DFT results

Compound	Space group	Functional	Result
LaMgSiH	P4/nmm, no. 129	r2SCAN	electric field gradient V$_{zz}$ at La 7.62 ×10²¹ V/m²; asymmetry parameter of the electric field gradient at La 0.00; La NQCC (absolute value) 37.9 MHz; highest La NQR frequency 8.13 MHz; electric field gradient V$_{zz}$ at Mg -0.35 ×10²¹ V/m²; asymmetry parameter of the electric field gradient at Mg 0.00
FrV$_2$S$_4$	Pnnm, no. 58	r2SCAN	electric field gradient V$_{zz}$ at Fr -36.8 ×10²¹ V/m²; asymmetry parameter of the electric field gradient at Fr 0.01; electric field gradient V$_{zz}$ at V 5.82 ×10²¹ V/m²; asymmetry parameter of the electric field gradient at V 0.70; V NQCC (absolute value) 7.32 MHz; highest V NQR frequency 1.49 MHz
Y2MgRh5Si2	P4/mbm	r2SCAN	electric field gradient V$_{zz}$ at Si -1.32 ×10²¹ V/m²; asymmetry parameter of the electric field gradient at Si 0.72
Na$_2$LaCeTi$_4$O$_{12}$	C2, no. 5	r2SCAN+U	electric field gradient V$_{zz}$ at Na 0.67 ×10²¹ V/m²; asymmetry parameter of the electric field gradient at Na 0.01; Na NQCC (absolute value) 1.68 MHz; highest Na NQR frequency 0.840 MHz; electric field gradient V$_{zz}$ at La 8.09 ×10²¹ V/m²; asymmetry parameter of the electric field gradient at La 0.02
Ca$_3$TaNb$_3$N$_8$	R$\bar{3}$m, no. 166	r2SCAN	electric field gradient V$_{zz}$ at Ca -3.24 ×10²¹ V/m²; asymmetry parameter of the electric field gradient at Ca 0.03; Ca NQCC (absolute value) 3.20 MHz; highest Ca NQR frequency 0.686 MHz; electric field gradient V$_{zz}$ at Ta -1.08 ×10²¹ V/m²; asymmetry parameter of the electric field gradient at Ta 0.00
CoPtS$_4$	C2/m, no. 12	r2SCAN+rVV10	electric field gradient V$_{zz}$ at Co 2.89 ×10²¹ V/m²; asymmetry parameter of the electric field gradient at Co 0.36; Co NQCC (absolute value) 29.4 MHz; highest Co NQR frequency 6.20 MHz
Sr2Rh2Al	C2/c	r2SCAN	electric field gradient V$_{zz}$ at Al -2.65 ×10²¹ V/m²; asymmetry parameter of the electric field gradient at Al 0.76; Al NQCC (absolute value) 9.41 MHz; highest Al NQR frequency 2.59 MHz
Cs$_3$LaBi$_2$Se$_6$	C2/m, no. 12	r2SCAN+rVV10	electric field gradient V$_{zz}$ at La 5.45 ×10²¹ V/m²; asymmetry parameter of the electric field gradient at La 0.00; La NQCC (absolute value) 27.1 MHz; highest La NQR frequency 5.81 MHz; electric field gradient V$_{zz}$ at Bi -2.53 ×10²¹ V/m²; asymmetry parameter of the electric field gradient at Bi 0.06
Sc$_6$C$_2$O$_2$N	C2/m, no. 12	r2SCAN	electric field gradient V$_{zz}$ at N 1.15 ×10²¹ V/m²; asymmetry parameter of the electric field gradient at N 0.84; N NQCC (absolute value) 0.566 MHz; highest N NQR frequency 0.544 MHz
CaMgCdCl$_6$	P$\bar{3}$1c, no. 163	r2SCAN+rVV10	electric field gradient V$_{zz}$ at Ca -0.046 ×10²¹ V/m²; asymmetry parameter of the electric field gradient at Ca 0.00; Ca NQCC (absolute value) 0.045 MHz; highest Ca NQR frequency 0.010 MHz; electric field gradient V$_{zz}$ at Mg -0.013 ×10²¹ V/m²; asymmetry parameter of the electric field gradient at Mg 0.00
Zr5InSb3	P63/mcm	r2SCAN	electric field gradient V$_{zz}$ at In 5.93 ×10²¹ V/m²; asymmetry parameter of the electric field gradient at In 0.00; In NQCC (absolute value) 111 MHz; highest In NQR frequency 18.4 MHz; electric field gradient V$_{zz}$ at Sb 1.95 ×10²¹ V/m²; asymmetry parameter of the electric field gradient at Sb 0.89
PuPO	Cmcm, no. 63	r2SCAN	electric field gradient V$_{zz}$ at P 9.23 ×10²¹ V/m²; asymmetry parameter of the electric field gradient at P 0.25; electric field gradient V$_{zz}$ at O 0.44 ×10²¹ V/m²; asymmetry parameter of the electric field gradient at O 0.25; O NQCC (absolute value) 0.270 MHz; highest O NQR frequency 0.080 MHz